TaO(OH)2⁺ + OH⁻ channel in the electron-impact ion-pair dissociation of gas-phase TaO(OH)3 / B2GP-PLYP-D3(BJ)//ωB97X-D3(BJ) (remark: not checked against measurements) / thermochemical threshold energy at 0 K: 11.48 eV